Computed values

crystal  symmetry  system  functional  remark  result
cubic AlAs  -  hydrogen interstitial, charge state +1  r2SCAN + T-matrix  not checked against measurements; the defect's scattering is probably a little low; a charged defect's resonance can depend on the cell's size; rough, as an atom is too loosely held to be harmonic  ν_res, lowest resonant scattering frequency of phonons, sharp or broad, from phase shifts 1.9 THz
Si diffusing along the Ir(111)/TiN(111) CSL interface (N termination)  -  coincidence-site match of 16:13 surface cells, θ = 13.9°, TiN strain 0.8%, 0.8%  RPBE  the same calculation in r2SCAN missed its lab check; an idealized interface  total activation energy for diffusion along [-101] 1.72 eV; total activation energy for diffusion along [1-21] 1.72 eV; change in diffusion activation energy from bulk to boundary (direction of lowest activation energy) -1.27 eV; activation energy of the triple product sδD_gb minus that of bulk diffusion (easiest direction) -2.64 eV
F adsorbed on clean Si(111)-2×2 (adatom and rest-atom structure), 3.9 atoms/nm²  -  reaction HF(g) → F(surface) + 1/2 H2(g), periodic surface cell, 1.53 nm² in area  HSE06//r2SCAN+rVV10  r2SCAN+rVV10 missed its lab check on metals  average reaction energy from zero to this coverage -1.91 eV
InAl7N8  Cm  Be on Al's site, an ordered alloy, on the 4b site with 4 N neighbours at a mean 1.89 Å  DD-RSH-CAM  this method missed its lab check  ε(+/0) − E_v 0.62 eV; donor ionization energy (+/0) 4.60 eV
ZrSiO₄  I4₁/amd, no. 141  rhenium atom occupying a zirconium lattice site  DD-RSH-CAM  -  nearest-neighbour Re–O distance, charge state -3 2.06 Å; magnitude of the Re displacement from its lattice site for defect charge -3 0.74 Å
gaseous Sn(NH2)  -  name: amidotin  binary-encounter-Bethe (BEB) theory on G0W0 levels//ωB97X-D3(BJ)  not checked against measurements  total electron ionization cross section at 50 eV 7.99 Å²; total electron ionization cross section at 70 eV 7.83 Å²; total electron ionization cross section at 100 eV 7.18 Å²; total electron ionization cross section at 200 eV 5.28 Å²; total electron ionization cross section at 500 eV 2.94 Å²; total electron ionization cross section at 1000 eV 1.74 Å²
diffusion of the pair of substitutional Al and a vacancy on Si sites along the Σ3 (111)[1-10] symmetric tilt grain boundary in fluorite NiSi2  -  -  RPBE  not checked against measurements  energy of the defect at the boundary minus that of the same defect in bulk NiSi₂ 0.88 eV
amorphous mixed oxide of indium, gallium and zinc in the atomic proportions 1:2:1  -  O atom (bonded to 1 In and 2 Ga; to 1 In, 2 Ga and 1 Zn without the defect; 2.64 Å from the defect) at an O vacancy (charge +2; the missing O was bonded to 2 In, 1 Ga and 1 Zn; nearest metals In at 2.3 Å, In at 2.5 Å, Ga at 2.5 Å, Zn at 2.5 Å and In at 3.3 Å)  HSE06 on r2SCAN geometries  such values missed their lab check; a learned potential made the glass  ¹⁷O quadrupolar coupling constant C_Q 4.51 MHz